Crystal; Symmetry; Case; Theory; Magnetic moment [μB/atom]
Fe5Co2Ni; #139; under biaxial strain of -2% in the (001) plane; DFT (r2SCAN); 2.35
TaCo2; #227; -; rev-vdW-DF2; 0.12